DFT results

With scalar-relativistic MP2, we obtain for the Kr + Rh system (two neutral atoms in free space) (spin treatment: unrestricted, state: lowest found) (remark: less sure, as one determinant describes the pair poorly; unlike r2SCAN's) a 2M_S at R = 2.6 Å of 1.

With hybrid DFT (HSE06), we obtain for O-deficient site (V_O) with added N close to the a-Al2O3/a-InGaZnO4 interface (0.7 Å into the a-InGaZnO4 from interface 2) (remark: one site in one model; includes a wider rearrangement of the stack; an unsure charge correction; this method missed its lab check) a (+3/+1) charge transition level above the VBM of amorphous InGaZnO4 of 1.20 eV.

With hybrid DFT (HSE06), we obtain for a N atom occupying an O lattice site (N_O) in ZnGaInO4 (P2/m) (cation-ordered model, O sublattice site surrounded by 2 Ga + 2 Zn at 2.03 Å on average, spin moment 2 μB at charge +1 and 1 μB at charge 0, higher-energy local minimum at charge +1) (remark: one charge is never the lowest (negative U)) a configuration coordinate displacement ΔQ for the +1/0 transition of 2.27 amu^½ Å and a largest single-atom relaxation between charge states +1 and 0 of 0.17 Å.

With DD-r2SCAN, we obtain for the O-O pair (O_i–O_i) in o-HfO2 (Pca2_1) (most stable geometry for each charge state) (remark: not checked against measurements) a P_min (q = 0), lowest principal value of the elastic dipole tensor P_ij (P > 0 for expansion) of 12.6 eV, an intermediate principal elastic dipole component, charge 0 (sign convention: positive = expansive) of 13.3 eV and a largest principal value of the elastic dipole tensor in charge state 0 (positive for lattice expansion) of 27.4 eV.

With r2SCAN+rVV10, we obtain for the reaction OctSH → C8H17S* + H* (by S-H scission, opening one of the surface's Si-N bonds; OctSH = 1-octanethiol) on a-Si3N4 with 4.3 NH2/nm² and 4.3 NH/nm² (in-plane cell area 2.33 nm²) (remark: its edge-sharing tetrahedra may be unusually reactive; one patch of a glass that a learned potential made; the slab has a lower form) a H–N bond length of the newly formed bond in the product of 1.01 Å and a S–Si bond length of the newly formed bond in the product of 2.16 Å.

With transition-state theory on optB88-vdW//r2SCAN+rVV10 (no better than guessing on published processes), we obtain for the initial uptake of MoCl5 after the inhibitor pyridine (100 Pa; a layer with a one-molecule gap in each cell wherever it stays) on bare Mo(110) versus AlN(0001), with NH2 on three in four of the top Al atoms and NH3 on the rest (precursor at 10 Pa) (remark: r2SCAN+rVV10 missed its lab check on sticking probabilities; first steps on ideal surfaces, not a film's selectivity; the limits are for a further step that takes 1 s or no time; this approach missed its lab check on selectivity; uptake on AlN may be too low; uptake on Mo(110) may be too high) a lower limit of log10 r_uptake(Mo(110)) − log10 r_uptake(AlN) at 550 °C of 1.0 and an upper limit of the common logarithm of the uptake rate on Mo(110) divided by that on AlN, 550 °C of 3.6.

Calculations on the gas-phase ion-pair formation e⁻ + InMe3(NCMe) → InMe2(NCMe)⁺ + CH3⁻ + e⁻ (NCMe: acetonitrile) with PBE0-D3(BJ)//ωB97X-D3(BJ) (remark: not checked against measurements) yield a thermodynamic threshold energy at 0 K of 7.53 eV.

With B2GP-PLYP-D3(BJ)//ωB97X-D3(BJ), we obtain for the gas-phase dissociative ionization e⁻ + PMe2(NHtBu) → PMe(NHtBu)⁺ + CH3 + 2 e⁻ (remark: not checked against measurements) a thermodynamic threshold energy at 0 K of 8.96 eV.